Calculations on ordered GaP0.4As0.6 (I-4m2) with GFN1-xTB (tight binding) yield an atomic volume of 23.4 Å³/atom.
Calculations on SnVS2Se2 (P-3m1) with HSE06+D3(BJ) (remark: without LO-TO splitting) yield a top zone-centre optical mode of 386 cm⁻¹.
Calculations on HOF (P212121) (at 4 GPa) with vdW-DF-cx yield a softest optical mode frequency at q = 0 (negative if unstable) of 104.6 cm⁻¹.
With r2SCAN+D3(BJ), we obtain for YSbO4 (P2_1/c) a softest optical mode frequency at q = 0 (negative if unstable) of 60.63 cm⁻¹, a mean electronic dielectric constant ε∞ of 3.926 and a directionally averaged long-wavelength refractive index of 1.981.